Computed values

ordered Ge0.3Si0.7 [Imm2], biaxially strained by -0.8% in the (001) plane by GGA-PBEsol → a-axis lattice constant 3.858 Å, unit-cell parameter b 3.860 Å, lattice parameter c 27.63 Å, volumetric mass density 3.346 g/cm³, mean nearest-neighbour (NN) spacing 2.362 Å, shortest center-to-vertex distance in the Si coordination polyhedron 2.350 Å